amorphous WO3 with 4.1 OH per nm² (a model of tungsten's native oxide), reaction MoOF4 → MoOF3* + F*, 1.46 nm² cell, gas at 10 Pa | transition-state theory on optB88-vdW//r2SCAN+rVV10 (remark: r2SCAN+rVV10 missed its lab check on sticking probabilities; one patch of a glass that a learned potential made; other bonds change too; with estimated vibrations) | log10 of the rate constant of the reaction from the adsorbed state in s⁻¹ (250 °C): 8.7
reaction CF2ClCF2Cl(g) + e⁻ → CF2Cl⁺(g) + CF2Cl(g) + 2e⁻, parent molecule: 1,2-dichlorotetrafluoroethane | B2GP-PLYP-D3(BJ)//ωB97X-D3(BJ) (remark: this method's mean absolute error is over its lab check's limit) | thermochemical threshold energy at 0 K: 12.16 eV
nickel monosilicide in Pnma, No. 62, free-standing (010) nanofilm (thickness 1.17 nm), slab of 7 atomic layers, ordered O adlayer (3.5 atoms/nm²) on the top surface, 300 K, transport along [100], projected onto atomic spheres | DFT-r2SCAN | share of the ballistic conductance (layer 6 from the top, Ni/Si): 14.2 % | share of the ballistic conductance (layer 7 from the top, Ni/Si): 18.6 %
gas-phase electron-impact dissociative ionization e + PH2F → PHF⁺ + H + 2e | CCSD(T)//ωB97X-D3(BJ) (remark: not checked against measurements) | thermochemical threshold energy at 0 K: 12.64 eV
Si (Fd-3m) with In on 3.12% of the Si sites (1.5×10²¹ cm⁻³), periodic array of neutral dopants, at the undoped r2SCAN lattice | DFT-r2SCAN (remark: not checked against measurements) | theoretical change in the band gap from the dopants' lattice strain alone: 0.030 eV
second intermediate in the aqueous cleavage of the Mo-O bond of MoO2(OH)-OMoO2OH (a cluster model of MoO3) by HF with H3O⁺, 3 further explicit waters, etchant at 1 mol/L, its parts already together, a path on which the metal first binds the new group; at this point: with the bond whole and a new group other than water on the metal | B3LYP-D4/C-PCM | Mo-O distance (bond to the leaving group): 2.337 Å | Mo-F distance (new bond): 1.890 Å | angle between the new bond and the bond to the leaving group: 80 degrees
non-crystalline Si3N4 with 4.3 surface NH2 and 4.3 surface NH per square nanometer, reaction NH2* + phenol → OPh* + NH3, lateral cell area 1.16 nm², under 10 Pa of gas | transition-state theory on ωB97M-V//r2SCAN+rVV10 (remark: not checked against measurements; its edge-sharing tetrahedra may be unusually reactive; one patch of a glass that a learned potential made; the slab has a lower form; with estimated vibrations) | Arrhenius activation energy of desorption of the gaseous product (250 °C): 0.44 eV | log10 of the rate constant of desorption of the gaseous product in s⁻¹ (250 °C): 12.0
a-SiO2 with CH3 bonded to surface Si at 4.1 groups/nm², C atom (in a molecule with no bond to the surface; bonded to 3 H and C; one of 3 alike) of intact adsorbed GaEt3, coverage = 0.69/nm2 | HSE06 ΔSCF on r2SCAN+rVV10 geometries (remark: its lab check passed, but had no case like this; one small patch, and a learned potential made the glass) | core-level C 1s binding energy (from the vacuum level of the adsorbate-free surface, calibrated to one measured line): 289.15 eV
Si(100)-(2×1):Cl with one Cl on each dimer atom, etch step (*Ge)2SiCl2 + Cl2(g) → (*Ge)SiCl3 + *GeCl (Cl2 breaking the Si-Ge back bond; once the site has reacted with 1 Cl2; Ge in place of two of the site's Si neighbours), 1.18 nm² supercell | HSE06-D3(BJ)//r2SCAN+rVV10 (remark: r2SCAN+rVV10 missed its lab check on barriers; a lower path may exist; includes the strain of a crowded layer) | activation barrier (from the adsorbed state): 0.59 eV | transition-state energy (relative to the separated reactants): 0.41 eV | reverse barrier: 2.87 eV | overall barrier (largest rise from any state to a later one): 0.59 eV
copper disulphide in Pnnm, No. 58, after r2SCAN structural relaxation, unit cell with c < a < b | DFT-PBEsol | product ρλ of resistivity and mean free path (constant mean free path, along a): 9.63 ×10⁻¹⁶ Ω m² | product ρλ of resistivity and mean free path (constant mean free path, along b): 15.0 ×10⁻¹⁶ Ω m² | product ρλ of resistivity and mean free path (constant mean free path, along c): 13.2 ×10⁻¹⁶ Ω m² | product ρλ of resistivity and mean free path (constant mean free path, from the conductivity's mean over directions): 12.2 ×10⁻¹⁶ Ω m²
amorphous InGaZnO4 of low density (5.53 g/cm³), In atom (neighbours O at 2.10, 2.11, 2.17 and 2.24 Å; nearest metal Ga at 2.99 Å; 1.77 Å from the defect) with the most spin in its sphere at an O vacancy (charge +1; the missing O was bonded to 3 In and 1 Ga; nearest metals In at 1.8 Å, Ga at 2.0 Å, In at 2.5 Å, In at 2.6 Å and Zn at 3.2 Å) | LAK on r2SCAN geometries (remark: a learned potential made the glass; this form is never the stable one in HSE06) | net s spin on the atom (in its PAW sphere): 0.063 electrons | net p spin on the atom (in its PAW sphere): 0.072 electrons | net d spin on the atom (in its PAW sphere): 0.011 electrons
wurtzite GaN with Ge on 12.5% of the cation sites and compensating vacancies on 4.17% of the cation sites, stress-free, one quasi-random Ga40Ge6N48 cell | DFT-r2SCAN (remark: not checked against measurements) | electromechanical coupling kt²: 1.5 %